Computed values

indium nitride, +3% uniaxial strain along [1-100] / GGA-PBEsol / calculated band gap: 0.00 eV; vs lab value: unstrained InN (P63mc): band gap 0.7 eV (300 K, direct)
calcium lanthanum sulfide (CaLaS2) (R-3m, No. 166) / r²SCAN / calculated band gap: 0.00 eV
Zn5S3Se2 (C2, No. 5) / DD-r2SCANH / calculated band gap: 3.42 eV
Pb5S2Se2Te (R3m, No. 160) / HLE16 / calculated band gap: 1.46 eV
intermetallic MnPt3 (Pm-3m, No. 221), on the lattice of MnFe3 / HSE / calculated band gap: 0.00 eV
stannite silver zinc tin sulfide / HSE / calculated band gap: 1.40 eV
intermetallic HfPd3 (Pm-3m, No. 221) / GGA-PBEsol / calculated band gap: 0.00 eV
Sc2Lu2S4Br3Cl (Fmm2, No. 42) / HSE06+D3 / calculated band gap: 3.33 eV
vanadium nitride (V3N) (P6_322, No. 182) / HSE / calculated band gap: 0.00 eV; vs lab value: V3N (phase not stated): band gap 0 eV (metallic, no gap)
barium gallium vanadium oxide (Ba2GaVO6) (Fm-3m, No. 225) / evGW@r2SCAN / calculated band gap: 3.65 eV
Ca2IrAgC (P4/mmm) / r²SCAN / calculated band gap: 0.00 eV
lanthanum scandium fluoride (LaScF6) (Fm-3m, No. 225), on the lattice of LaGaF6 / GGA-PBEsol / calculated band gap: 7.37 eV